Simulation summary

α-cristobalite SiO2(101) with 4.9 single Si-OH groups per nm², reaction O-MoCl4* + GeH4 → O-MoHCl3* + GeH3Cl (ligand swap with a co-reactant; following O-H* + MoCl5 → O-MoCl4* + HCl; the grafted Mo is bonded to one O of the surface), periodic surface cell, 1.63 nm² by transition-state theory on HSE06-D3(BJ)//r2SCAN+rVV10 (remark: not checked against measurements) => log₁₀ of the rate of crossing the barrier from the gas, per free site, in s⁻¹, at p = 1 Torr and T = 100 °C -5.9, log₁₀ of the rate of crossing the barrier from the gas, per free site, in s⁻¹, at p = 1 Torr and T = 200 °C -4.2, log₁₀ of the rate of crossing the barrier from the gas, per free site, in s⁻¹, at p = 1 Torr and T = 300 °C -3.0, log₁₀ of the rate of crossing the barrier from the gas, per free site, in s⁻¹, at p = 1 Torr and T = 400 °C -2.2, log₁₀ of the first-order rate constant for reaction from the adsorbed state, in s⁻¹, at 100 °C 2.2, log₁₀ of the first-order rate constant for reaction from the adsorbed state, in s⁻¹, at 200 °C 4.3
InGaZnO4 in the amorphous state, In atom (bonded to 6 O; 3.84 Å from the defect) at an O vacancy (charge +2; the missing O was bonded to 1 In, 1 Ga and 2 Zn; nearest metals Zn at 1.9 Å, Ga at 2.1 Å, Zn at 2.5 Å, In at 3.0 Å and Ga at 3.1 Å) by HSE06 on r2SCAN geometries (remark: such values missed their lab check, which had only other elements; a learned potential made the glass) => ¹¹⁵In quadrupolar coupling constant C_Q 180 MHz